With HSE06, we obtain for GaHTe [Cm] a calculated minimum direct energy gap of 2.33 eV, a calculated band gap with SOC of 1.85 eV and a calculated SOC-corrected minimum direct gap of 2.18 eV. With HSE06, we obtain for triclinic C22H28CoN2O10 [P-1, No. 2] a calculated minimum direct energy gap of 3.22 eV. Calculations on monoclinic GdWO4Cl [C2/m, No. 12] with HSE06 yield a calculated minimum direct energy gap of 4.99 eV and a calculated band gap with SOC of 4.55 eV. With HSE06, we obtain for monoclinic BeCl2·4H2O [P2_1/c, No. 14] a calculated minimum direct energy gap of 6.88 eV and a calculated band gap with SOC of 6.87 eV.